First-principles data

formula, space group, theory, ΔE_f [eV per atom]
YCu3Al2, Cmmm, r²SCAN, -0.45
Cl2 Cu3 Se1, "Cc, no. 9", r²SCAN, -0.43
F5 K1 Sb1, "Cm, no. 8", r²SCAN, -2.72
Br1 Cl2 Cu2 Fr1, "P2₁/m, no. 11", r2SCAN+rVV10, -1.11